| Compound | Space group | Case | Theory | Remark | Result |
|---|---|---|---|---|---|
| copper manganese arsenide | Pnma | Mg_i center | DFT (r2SCAN) | may include the filling of a band | insertion voltage for a single Mg atom -0.92 V |
| weberite-type La3TaO7 | Cmcm | Mg_i center | DFT (r2SCAN) | - | insertion voltage for a single Mg atom -0.64 V; partial atomic volume of a single added Mg atom 8.0 Å3; change in total cell magnetisation on addition of one magnesium atom 2 μB |
| Cd5TeSe4 | P3m1 | Mg_i center | r2SCAN+rVV10 | with one Cd atom pushed out of its site, may include the filling of a band | insertion voltage for a single Mg atom -0.15 V |
| L10 CoPt | P4/mmm | Mg_i center | DFT (r2SCAN) | - | insertion voltage for a single Mg atom -0.50 V; partial atomic volume of a single added Mg atom 21.4 Å3; change in total cell magnetisation on addition of one magnesium atom 0.62 μB |
| Mo5B3 | I4/mcm | Mg_i center | DFT (r2SCAN) | with one B atom pushed out of its site | insertion voltage for a single Mg atom -2.38 V; partial atomic volume of a single added Mg atom 18.3 Å3 |
| Ga4SnSb2Te | I-42m | Mg_i center | r2SCAN+rVV10 | with one Ga atom pushed out of its site | insertion voltage for a single Mg atom -0.49 V; partial atomic volume of a single added Mg atom 25.7 Å3 |
| Ga2SiTe | I-42d | Mg_i center | r2SCAN+rVV10 | - | insertion voltage for a single Mg atom -0.73 V; partial atomic volume of a single added Mg atom 23.2 Å3; change in total cell magnetisation on addition of one magnesium atom 0.00 μB |
| Hf2B3 | Cmcm | Mg_i center | DFT (r2SCAN) | with one B atom pushed out of its site | insertion voltage for a single Mg atom -3.16 V; partial atomic volume of a single added Mg atom 25.2 Å3 |